formula & system & theory & remark & result \\
\hline
amorphous Al2O3 with 7.2 OH per nm² & band of the O-H stretch of hydrogen-bonded OH bonded to two Al (the lower in wavenumber of 2 such; one mode per cell), 1.1 nm² cell & DFT (PBEsol) & such values missed their lab check in r2SCAN+rVV10; one small patch, and a learned potential made the glass & ω_harm 3128 cm-1 \\
amorphous gallium-zinc oxide (1:1 Ga:Zn) & O atom (bonded to 1 Ga and 3 Zn; 3.71 Å from the defect) at an O vacancy holding two H (charge 0; as two H on metals; the missing O was bonded to 2 Ga and 1 Zn; nearest metals Ga at 1.7 Å, Ga at 2.0 Å, Zn at 2.4 Å, Zn at 3.0 Å and Zn at 3.3 Å) & r2SCAN meta-GGA & not checked against measurements; a learned potential made the glass; with the core hole its sign may differ & initial-state O 1s binding energy relative to the average for oxygen in the defect-free film -0.11 eV; O 1s binding energy shift without final-state effects, relative to the same atom in the absence of the defect -0.04 eV \\